Computed values

1. manganese telluride (MnTe) (space group Cmc21, #36): optB88-vdW+U largest local magnetic moment (spin contribution) 4.534 μB [observed: MnTe (NiAs type, P63/mmc): ordered moment 5 μB (for Mn)]
2. Cu3In2 (space group P-3m1, #164): MACE-MPA-0 (machine-learned potential) softest optical mode frequency at q = 0 (negative if unstable) 74.49 cm-1
3. CdHg4SeTe4 (space group R3m, #160), +1.5% biaxial strain in the (11-20) plane: SOGGA11 total energy per atom referenced to zero strain 2.201 meV atom⁻¹, average in-plane stress (tensile positive) 0.719 GPa
4. arsenopyrite-type FeAsTe: HSE06 calculated energy gap 1.67 eV
5. tetragonal SrHfO3 (space group I4/mcm), +3% biaxial strain in the (001) plane: r2SCAN (remark: without LO-TO splitting) maximum zone-center phonon frequency (no LO-TO splitting) 821 cm-1
6. Hf3TaN (space group Pm-3m): SOGGA average DOS within approximately ±0.2 eV of the Fermi level 0.557 states/eV per atom
7. ordered GaTe0.5S0.5 (space group P-3m1, #164): LDA volume 24.6 Å^3/atom
8. MgCdPb4S2Se4 (space group Cm): PET-MAD-S 1.6 (machine-learned potential) transverse elastic wave velocity in the polycrystal 1.478 km/s, Debye temperature Θ_D from the average sound velocity 161.1 K
9. Fe8B3C (space group P422, #89): MACE-MPA-0 (machine-learned potential) formation energy -0.14 eV per atom
10. SnGe6Si (space group I-4), +3% biaxial strain in the (001) plane, other dimensions held: mBJ calculated energy gap 0.23 eV
11. Cd2OS (space group P3m1, #156), at 1 GPa: LDA (remark: without LO-TO splitting) maximum zone-center phonon frequency (no LO-TO splitting) 430 cm-1
12. IrPdCuAl (space group F-43m, #216): WC (remark: doubtful: it includes the strain energy of another functional's geometry) formation energy -0.50 eV per atom